delafossite AgScO<sub>2</sub> [No. 166] by AFQMC on cohesion (with the RPA's size correction) -> AFQMC cohesive energy 5.58 eV/atom, ratio of the correlation contribution to the total cohesive energy 37 %
Sb<sub>4</sub>Te<sub>3</sub> [No. 166] by r2SCAN+D4 -> shear modulus 21 GPa, Young modulus 51 GPa
Y<sub>2</sub>NiGe [No. 11] by r2SCAN meta-GGA -> bulk elastic modulus 83 GPa
CuAlW<sub>2</sub>O<sub>8</sub> [No. 15], ISPIN = 1 by r2SCAN meta-GGA -> ΔE<sub>f</sub> -2.3 eV/atom